Simulation summary

Q: What does LDA give for trigonal Al5InSb6 (P31m) (+1% biaxial strain in the (0001) plane)?
A: The energy difference ΔE with respect to the unstrained lattice is 2.138 meV atom⁻¹ and the avg. in-plane stress (+ = tension) is 1.158 GPa.

Q: What does Tersoff (force field) give for 24R-carborundum (-1.5% biaxial strain in the (0001) plane)?
A: The energy difference ΔE with respect to the unstrained lattice is 8.918 meV atom⁻¹ and the avg. in-plane stress (+ = tension) is -9.714 GPa.

Task: estimate the revTPSS result for hexagonal ordered Na0.5Li0.5S (P6_3/mmc) (-3% biaxial strain in the (0001) plane).
Answer: energy difference ΔE with respect to the unstrained lattice 9.284 meV atom⁻¹ and avg. in-plane stress (+ = tension) -2.542 GPa

Q: What does PBEsol give for beta-Sn3N4 (P63/m) (-1% uniaxial strain along [0001])?
A: The energy difference ΔE with respect to the unstrained lattice is 1.190 meV atom⁻¹ and the axial stress under uniaxial loading (tensile positive) is -2.223 GPa.

Q: What does SevenNet-0 (machine-learned potential) give for KAg2AsO4 (I-42m) (-1.5% uniaxial strain along [110])?
A: The energy difference ΔE with respect to the unstrained lattice is 0.400 meV atom⁻¹ and the axial stress under uniaxial loading (tensile positive) is -0.528 GPa.

Q: What does PBE+D3 give for AlSb (F-43m) (+3% biaxial strain in the (001) plane)?
A: The energy difference ΔE with respect to the unstrained lattice is 13.04 meV atom⁻¹ and the avg. in-plane stress (+ = tension) is 2.273 GPa.

Q: What does PBEsol give for monoclinic TaNbO5 (P2_1/m) (+1.5% shear strain between [001] and [010])?
A: The energy difference ΔE with respect to the unstrained lattice is 0.199 meV atom⁻¹ and the stress in shear is 0.302 GPa.

Q: What does revPBE give for rhombohedral BiAlO3 (R3m) (+1.2% biaxial strain in the (0001) plane)?
A: The energy difference ΔE with respect to the unstrained lattice is 3.308 meV atom⁻¹ and the avg. in-plane stress (+ = tension) is 3.657 GPa.

Q: What does SevenNet-0 (machine-learned potential) give for Ba2MnReSb4 (I-4m2) (+0.75% uniaxial strain along [110])?
A: The energy difference ΔE with respect to the unstrained lattice is 0.281 meV atom⁻¹ and the axial stress under uniaxial loading (tensile positive) is 0.406 GPa.

Q: What does SevenNet-0 (machine-learned potential) give for rock-salt tin monotelluride (Fm-3m) (+3% biaxial strain in the (001) plane, other dimensions held)?
A: The energy difference ΔE with respect to the unstrained lattice is 20.34 meV atom⁻¹ and the avg. in-plane stress (+ = tension) is 3.040 GPa.

Task: estimate the CHGNet 0.3.0 (machine-learned potential) result for SnZnSi2O6 (C2/c) (+1.5% biaxial strain in the (100) plane).
Answer: energy difference ΔE with respect to the unstrained lattice 1.551 meV atom⁻¹ and avg. in-plane stress (+ = tension) 1.085 GPa

Q: What does PET-OMat-S (machine-learned potential) give for monoclinic ordered Hf0.25Zr0.5Ti0.25Si (Pm) (+3% biaxial strain in the (001) plane, other dimensions held)?
A: The energy difference ΔE with respect to the unstrained lattice is 30.07 meV atom⁻¹ and the avg. in-plane stress (+ = tension) is 8.864 GPa.

Q: What does MACE-MPA-0 (machine-learned potential) give for rutile SnO2 (P42/mnm) (+2.4% shear strain between [001] and [100])?
A: The energy difference ΔE with respect to the unstrained lattice is 1.937 meV atom⁻¹ and the stress in shear is 2.065 GPa.

Task: estimate the PET-OMat-S+D3(BJ) (machine-learned potential) result for monoclinic Ti3GeO8 (Cm) (+3% biaxial strain in the (100) plane, other dimensions held).
Answer: energy difference ΔE with respect to the unstrained lattice 26.77 meV atom⁻¹ and avg. in-plane stress (+ = tension) 11.52 GPa

Task: estimate the SevenNet-0 (machine-learned potential) result for tetragonal ordered Ba0.5Sr0.5F2 (P4/nmm) (+1% biaxial strain in the (001) plane).
Answer: energy difference ΔE with respect to the unstrained lattice 1.344 meV atom⁻¹ and avg. in-plane stress (+ = tension) 1.142 GPa

Task: estimate the PET-OMat-S (machine-learned potential) result for monoclinic ordered CsCl0.5Br0.5 (C2/m) (+0.8% biaxial strain in the (001) plane).
Answer: energy difference ΔE with respect to the unstrained lattice 0.380 meV atom⁻¹ and avg. in-plane stress (+ = tension) 0.160 GPa

Q: What does MACE-MPA-0 (machine-learned potential) give for monoclinic GeC5Si2 (Cm) (+2% uniaxial strain along [100])?
A: The energy difference ΔE with respect to the unstrained lattice is 5.474 meV atom⁻¹ and the axial stress under uniaxial loading (tensile positive) is 8.928 GPa.

Task: estimate the MACE-MPA-0 (machine-learned potential) result for ScGaN2 (R-3m) (+0.75% uniaxial strain along [0001]).
Answer: energy difference ΔE with respect to the unstrained lattice 0.633 meV atom⁻¹ and axial stress under uniaxial loading (tensile positive) 2.574 GPa

Task: estimate the r²SCAN result for Cd4SSe2Te (P3m1) (+0.75% biaxial strain in the (0001) plane).
Answer: energy difference ΔE with respect to the unstrained lattice 0.654 meV atom⁻¹ and avg. in-plane stress (+ = tension) 0.599 GPa

Q: What does PBEsol give for monoclinic AgGaSeTe (Cc) (+1.2% biaxial strain in the (001) plane)?
A: The energy difference ΔE with respect to the unstrained lattice is 1.186 meV atom⁻¹ and the avg. in-plane stress (+ = tension) is 0.608 GPa.

Q: What does PET-OMAD-S (machine-learned potential) give for cubic sodium metatantalate (+3% shear strain between [110] and [001])?
A: The energy difference ΔE with respect to the unstrained lattice is 2.541 meV atom⁻¹ and the stress in shear is 2.226 GPa.

Q: What does PET-OMat-S (machine-learned potential) give for hexagonal mercury(II) sulfide (HgS) (P6_3mc) (+1.12% shear strain between [11-20] and [1-100])?
A: The energy difference ΔE with respect to the unstrained lattice is 0.145 meV atom⁻¹ and the stress in shear is 0.167 GPa.

Q: What does MACE-MPA-0 (machine-learned potential) give for orthorhombic ScTaO2 (Pnnm) (+0.5% biaxial strain in the (100) plane) (remark: doubtful: it relaxed to a cell whose proportions differ from the given one's by over 8%)?
A: The energy difference ΔE with respect to the unstrained lattice is 0.654 meV atom⁻¹ and the avg. in-plane stress (+ = tension) is 1.792 GPa.

Task: estimate the LDA result for rhombohedral lithium hexafluoroaurate (LiAuF6) (R-3) (+1.6% biaxial strain in the (0001) plane, other dimensions held).
Answer: energy difference ΔE with respect to the unstrained lattice 1.919 meV atom⁻¹ and avg. in-plane stress (+ = tension) 1.756 GPa

Task: estimate the PET-OMat-S (machine-learned potential) result for monoclinic CoNiAl2 (P2_1) (-2% uniaxial strain along [100]).
Answer: energy difference ΔE with respect to the unstrained lattice 3.333 meV atom⁻¹ and axial stress under uniaxial loading (tensile positive) -4.387 GPa

Task: estimate the MACE-MPA-0 (machine-learned potential) result for L12 FePd3 (+0.8% biaxial strain in the (110) plane).
Answer: energy difference ΔE with respect to the unstrained lattice 1.916 meV atom⁻¹ and avg. in-plane stress (+ = tension) 2.567 GPa

Q: What does MACE-MPA-0 (machine-learned potential) give for trigonal GeSiCSn (P3m1) (+3.6% uniaxial strain along [0001], other dimensions held)?
A: The energy difference ΔE with respect to the unstrained lattice is 10.74 meV atom⁻¹ and the axial stress under uniaxial loading (tensile positive) is 4.606 GPa.

Q: What does PET-MAD-S 1.6 (machine-learned potential) give for tetragonal MgGa2GeN4 (I-4) (-1.5% biaxial strain in the (110) plane)?
A: The energy difference ΔE with respect to the unstrained lattice is 6.462 meV atom⁻¹ and the avg. in-plane stress (+ = tension) is -6.120 GPa.

Q: What does PBE+D3(BJ) give for 2H-tungsten(IV) selenide (P6_3/mmc) (+2% biaxial strain in the (0001) plane)?
A: The energy difference ΔE with respect to the unstrained lattice is 10.75 meV atom⁻¹ and the avg. in-plane stress (+ = tension) is 4.358 GPa.

Q: What does PBEsol give for PbTiO3 (R3m) (-1% uniaxial strain along [0001])?
A: The energy difference ΔE with respect to the unstrained lattice is 0.802 meV atom⁻¹ and the axial stress under uniaxial loading (tensile positive) is -1.844 GPa.

Task: estimate the SevenNet-0 (machine-learned potential) result for SrSi2 (P4132) (+1.5% biaxial strain in the (001) plane).
Answer: energy difference ΔE with respect to the unstrained lattice -0.367 meV atom⁻¹ and avg. in-plane stress (+ = tension) -0.177 GPa

Q: What does PBEsol give for trigonal ordered In0.5Al0.5N (P3m1) (-1.5% uniaxial strain along [0001])?
A: The energy difference ΔE with respect to the unstrained lattice is 2.211 meV atom⁻¹ and the axial stress under uniaxial loading (tensile positive) is -3.488 GPa.